Simulation summary

According to r2SCAN, intermetallic RuIr<sub>2</sub> (P-3m1) has a rigidity modulus of 242 GPa and a Young modulus of 595 GPa.

According to r2SCAN, OsIr (P-6m2) has a rigidity modulus of 210 GPa and a Young modulus of 537 GPa.

According to r2SCAN+rVV10, intermetallic IrCuAl<sub>2</sub> (Fm-3m) has a rigidity modulus of 58.9 GPa and a Young modulus of 160 GPa.

According to PBEsol, Sr<sub>16</sub>AuZr<sub>7</sub>O<sub>32</sub> (strontium gold zirconium oxide) (P-1) has a rigidity modulus of 51 GPa and a Young modulus of 134 GPa.

According to r2SCAN, W3TcC4 (P-6m2) has a rigidity modulus of 294 GPa and a Young modulus of 708 GPa.

At the r2SCAN level, Sr<sub>2</sub>Sc<sub>2</sub>O<sub>5</sub> (strontium scandium oxide) (Ima2) shows a rigidity modulus of 58 GPa and a Young modulus of 150 GPa.

At the r2SCAN+rVV10 level, Cd<sub>3</sub>BeTe<sub>4</sub> (cadmium beryllium telluride) (Pmn2<sub>1</sub>) shows a rigidity modulus of 18 GPa and a Young modulus of 47 GPa.

According to r2SCAN, LiTiTa3N5 (C2) has a rigidity modulus of 195 GPa and a Young modulus of 475 GPa.

According to r2SCAN, LaY<sub>7</sub>O<sub>12</sub> (lanthanum yttrium oxide) (C2/c) has a rigidity modulus of 62 GPa and a Young modulus of 163 GPa.

According to r2SCAN+rVV10, HgV2O6 (Pbca) has a rigidity modulus of 49 GPa and a Young modulus of 129 GPa.

According to r2SCAN, Ta<sub>3</sub>Be<sub>2</sub>Si (tantalum beryllium silicide) (Pnma) has a rigidity modulus of 146 GPa and a Young modulus of 356 GPa.

According to r2SCAN, Ti<sub>5</sub>TaAlSnO (Pmn2<sub>1</sub>) has a rigidity modulus of 61 GPa and a Young modulus of 162 GPa.